Cd₄S₂SeTe (I4̄) / optB88-vdW / mean atomic volume 29.0 Å³/atom
V5Ru (Cmmm) / HSE03+SOC / mean atomic volume 13.0 Å³/atom
CaLaGaSi (Amm2) / r2SCAN / mean atomic volume 26.0 Å³/atom
BaSr₃Cl₄I₄ (I4mm) / r²SCAN+SOC / mean atomic volume 36.9 Å³/atom